Simulation summary

crystal & system & theory & remark & Franck–Condon relaxation energy in charge state -1 after a vertical transition from charge state 0 [eV] & Huang–Rhys factor in charge state -1, starting from the geometry of charge state 0 \\
\hline
monoclinic HfO$_2$ & Sn$_\text{Hf}$–Va$_\text{O}$ center, oxygen site having 3 hafnium neighbours, mean distance 2.08 Å, excess of spin-up over spin-down worth 0 μB at charge 0 and 1 μB at charge -1 & r2SCAN & from an extrapolated curve; such values missed their lab check & 0.89 & 29 \\